r2SCAN run on monoclinic Ta₂TbSmNd₄N₈ (C2, no. 5) finished: average volume per atom = 14.5 Å³/atom
r2SCAN run on triclinic Nb₅BiO₁₅ (P-1, no. 2) finished: energy relative to the most stable decomposition products = 58 meV per atom
HSE06 run on monoclinic Sm₅Sr₁₆K₃SbAsS₂₂ (Cm, no. 8) (remark: 4f levels left out) finished: calculated E_gap = 1.95 eV
r2SCAN run on Ba3Y2O5Cl2 (I4/mmm) finished: average volume per atom = 20.3 Å³/atom
the study of a defect (r²SCAN, along one configuration coordinate) run on orthorhombic Be₂MgS₃ (Cmc2₁, no. 36), P-for-S substitution finished: room-temperature spectral width of the acceptor emission = 0.45 eV, defect electron-phonon coupling strength (Huang-Rhys S) = 9.0
r²SCAN+rVV10 run on cubic arsenic sesquisulfide (Fd-3m, no. 227) finished: smallest splitting between the lowest and next conduction bands near the conduction band minimum = 0.00 eV, electron effective mass in the lightest direction = 1.01 m_0, largest principal value of the conduction-band effective mass tensor = 1.01 m_0, magnitude of the exchange splitting of the conduction band edge = 0.00 eV, energy separation to the next conduction band at the CBM = 0.00 eV, smallest separation ΔE_min to the next band for near-edge hole states = 0.00 eV
r2SCAN run on monoclinic MgPtO₄H₂ (C2/c, no. 15) finished: compression modulus = 98 GPa
the study of a defect in DD-RSH-CAM (with r²SCAN's lattice and size correction) run on orthorhombic AlInO₃ (Pnma, no. 62), H interstitial finished: H⁺ interstitial formation energy for EF at the top of the valence band (DD-RSH-CAM, chemical potential set by H₂ gas) = -3.84 eV
r2SCAN run on Y2Au2In (P4/mbm) finished: compression modulus = 89 GPa
r2SCAN run on (0001) hexagonal Al₂Ta₃Ti₅B₈C₂ surface (P6₃/mmc, no. 194) finished: E_surf = 2.45 J/m^2
r2SCAN run on tetragonal Hf₂Sc₂Ba₄O₁₁ (P4/mmm, no. 123) finished: calculated E_gap = 2.19 eV
r2SCAN run on trigonal Sc₄Bi₂N₃ (P-3m1, no. 164) finished: formation energy per atom = -1.57 eV atom⁻¹
PBEsol run on hexagonal ReAuN₂ (P6₃/mmc, no. 194) finished: average volume per atom = 11.6 Å³/atom
r2SCAN run on triclinic Ti₂Pt₂Li₂O₉ (P-1, no. 2) finished: compression modulus = 154 GPa
r²SCAN+U run on Sr2CuNi2GaTe2O12 (P-1) finished: mass per unit volume = 5.43 g cm⁻³, energy relative to the most stable decomposition products = 50 meV per atom
r²SCAN+rVV10 run on tetragonal TcBe₇Hg₃₂Se₄₀ (P-4, no. 81) finished: average volume per atom = 26.3 Å³/atom
HSE06 run on orthorhombic Al₃InN₄ (Pmn2₁, no. 31) finished: calculated Eg^dir = 3.92 eV
r²SCAN+rVV10 run on Rb3BAs2 (Immm), (013) surface (remark: may be polar) finished: E_surf = 0.34 J/m^2
HSE06 run on monoclinic Na₂Si₆O₁₃ (C2/c, no. 15) finished: calculated E_gap = 6.62 eV
HSE06+D3 run on rhombohedral HfAg₂Cl₆ (R-3, no. 148) finished: calculated Eg^dir = 4.73 eV, bandgap calculated with spin–orbit coupling (SOC) = 4.48 eV, mass per unit volume = 4.70 g cm⁻³, energy relative to the most stable decomposition products = -10 meV per atom
r2SCAN run on Ti5VC3 (C2/m) (remark: with most of the surface rearranged) finished: elongation of the Wulff shape = 1.13, degree of flatness of the equilibrium particle shape = 1.03, percentage of total facet area from the dominant form in the equilibrium morphology = 25 %, weighted surface energy of the Wulff shape = 2.61 J/m^2, formation energy of a 5 nm nanoparticle = -0.434 eV atom⁻¹, sphericity Ψ of the equilibrium particle shape = 0.95
r2SCAN run on (101) tetragonal Al₂IrFe surface (I4/mmm, no. 139) finished: E_vac − EF = 4.24 eV
r²SCAN, against HSE06's band edges run on Sr10Ca2Ga4Al10O32Te (I-4), Be on Al's site finished: deepest defect level measured from the nearest band edge = 1.14 eV, acceptor CTL w.r.t. VBM = 1.14 eV
r2SCAN run on orthorhombic Co₃NbTa₂Si₃ (Pnma, no. 62) finished: mass per unit volume = 10.10 g cm⁻³, energy relative to the most stable decomposition products = -1 meV per atom, energy of cohesion = 6.30 eV atom⁻¹, D(EF) = 0.23 per eV per atom
r2SCAN run on (-121) triclinic Mo₂V₂O₇ surface (P-1, no. 2) finished: r2SCAN molecular adsorption energy of H₂ = -0.29 eV
r²SCAN+rVV10 run on P4S7 (P21/c) finished: mass per unit volume = 2.21 g cm⁻³, energy relative to the most stable decomposition products = -16 meV per atom, energy of cohesion = 3.47 eV atom⁻¹ [experimental value: density 2.19 g/cm³ (α, 290 K, monoclinic)]
r²SCAN+rVV10 run on trigonal In₄CdAs₄Te (P-3m1, no. 164) finished: mass per unit volume = 5.70 g cm⁻³, energy relative to the most stable decomposition products = 108 meV per atom, energy of cohesion = 2.95 eV atom⁻¹, D(EF) = 0.22 per eV per atom
r2SCAN run on CrHf2N4 (R3m) (remark: the magnetic order is undecided) finished: net magnetic moment μ = 0.25 Bohr magnetons per atom
r2SCAN run on monoclinic RhRu₅Ta₄ (C2/m, no. 12) finished: average volume per atom = 15.3 Å³/atom
r2SCAN run on monoclinic Sc₆N₅ (C2/m, no. 12) finished: average volume per atom = 12.6 Å³/atom
r2SCAN run on monoclinic Sn₂NaK₃O₆ (C2/m, no. 12) finished: mass per unit volume = 4.64 g cm⁻³, energy relative to the most stable decomposition products = -26 meV per atom, energy of cohesion = 4.11 eV atom⁻¹
r2SCAN run on orthorhombic MgS₂O₃ (Pnma, no. 62) finished: average volume per atom = 14.3 Å³/atom